Simulation summary

Q: What does harmonic transition-state theory on r2SCAN+rVV10//rev-vdW-DF2 give for the reaction Ru(acac)2(CO)2* → Ru(acac)(CO)2* + acac* on Ru(0001) precovered with 12.6 Si per nm² (1.59 nm² cell, acac: acetylacetonate) (remark: the same calculation in rev-vdW-DF2 missed its lab check on clean surfaces' barriers; the layer has a lower arrangement that the search missed; the search may have missed a lower arrangement of the layer; the path may rise further; only an estimate, as no saddle converged; may be too fast, as any rise to the separated fragments isn't counted)?
A: The log10 of the reactive sticking coefficient at 300 °C is -2.1.

Q: What does harmonic transition-state theory on rev-vdW-DF2 give for the dissociation of adsorbed N<sub>2</sub>H<sub>4</sub> into 2 adsorbed NH<sub>2</sub> on Mo(110) with 1.8 preadsorbed CH<sub>2</sub>CHCHCH<sub>2</sub> per nm² (A = 1.12 nm²) (remark: this method missed its lab check on clean surfaces' barriers; the layer has a lower arrangement that the search missed; any barrier to entering the layer is left out)?
A: The log₁₀ of the reaction probability per gas-surface collision at 300 °C, without blocking by the layer is 0.0.

Q: What does harmonic transition-state theory on RPBE//rev-vdW-DF2 give for the reaction SiH<sub>4</sub>* → SiH<sub>3</sub>* + H* on Si-terminated CoSi<sub>2</sub>(111) precovered with 6.3 CH<sub>2</sub>CHCH<sub>2</sub> per nm² (A = 1.12 nm²) (remark: the barrier may be too high, as the path starts above the reactants' lowest state; the surface itself rearranges; the layer rearranges into a higher form than its reference, and a lower one may exist; the search may have missed a lower arrangement of the layer; the barrier may be too low, as DFT didn't follow the whole path)?
A: The log₁₀ of the reaction probability per gas-surface collision at 300 °C, without blocking by the layer is -27.5.

Task: estimate the harmonic transition-state theory on RPBE//rev-vdW-DF2 result for the reaction Ru(dmbd)(CO)3* → Ru(CH3C(CH2)C(CH2)CH2)(CO)3* + H* on Al-terminated RuAl(100) precovered with 22.3 Ru per nm² (1.61 nm² cell, dmbd: 2,3-dimethylbutadiene) (remark: the search may have missed a lower arrangement of the layer; may be too fast, as any rise to the separated fragments isn't counted).
Answer: log10 of the reactive sticking coefficient at 300 °C 0.0

Q: What does harmonic transition-state theory on RPBE//rev-vdW-DF2 give for the reaction SiHCl<sub>3</sub>* → SiHCl<sub>2</sub>* + Cl* on Si-terminated NiSi<sub>2</sub>(111) precovered with 5.2 CH<sub>2</sub>CHCH<sub>2</sub> per nm² (A = 1.15 nm²) (remark: the layer has a lower arrangement that the search missed; the surface itself rearranges; the search may have missed a lower arrangement of the layer; the barrier may be too low, as DFT didn't follow the whole path)?
A: The log₁₀ of the reaction probability per gas-surface collision at 300 °C, without blocking by the layer is -31.3.

Q: What does harmonic transition-state theory on rev-vdW-DF2 give for the reaction H2* → 2 H* on Si-terminated PtSi(011) (axes b < a < c) precovered with 11.4 F per nm² (A = 1.58 nm²) (remark: this method missed its lab check on clean surfaces' barriers; the layer has a lower arrangement that the search missed; the surface itself rearranges; counts from the reactant's rearranged layer; the search may have missed a lower arrangement of the layer; may include a further rebuilding of the surface; the layer is metastable)?
A: The log₁₀ of the reaction probability per gas-surface collision at 300 °C, without blocking by the layer is -13.5.

Task: estimate the harmonic transition-state theory on RPBE//rev-vdW-DF2 result for the reaction Ni(CH2CHCH2)2* → Ni(CH2CHCH2)* + CH2CHCH2* on Ni/Si-terminated NiSi(111) precovered with 5.2 Cl per nm² (1.16 nm² cell) (remark: the layer rearranges into a higher form than its reference, and a lower one may exist; the search may have missed a lower arrangement of the layer; may be too fast, as any rise to the separated fragments isn't counted).
Answer: log₁₀ of the reaction probability per gas-surface collision at 300 °C, without blocking by the layer -11.8

Task: estimate the harmonic transition-state theory on optB88-vdW//rev-vdW-DF2 result for the reaction NiCp(NO)* → Ni(cyclo[CCHCHCHCH])(NO)* + H* on Ni-terminated δ-Ni2Si(100) (axes b < a < c) precovered with 2.9 N(CH3)2 per nm² (A = 1.05 nm²) (remark: the same calculation in rev-vdW-DF2 missed its lab check on clean surfaces' barriers; the surface itself rearranges; may be too fast, as any rise to the separated fragments isn't counted).
Answer: log₁₀ of the reaction probability per gas-surface collision at 300 °C, without blocking by the layer 0.0